Calculated properties

Compound	Symmetry	Method	Result
rhombohedral Mg3MoO6	R3	r2SCANh	net magnetic moment μ 0.0 μB per atom
(1 1 0) tetragonal Au4CaCd2 surface	I4/mmm	the study of adsorption in HSE06 (starting from r2SCAN's structures)	E_ads of OH (HSE06) 0.00 eV; E_ads(O) from HSE06 1.47 eV; HSE06 adsorption energy of O relative to that of OH 1.47 eV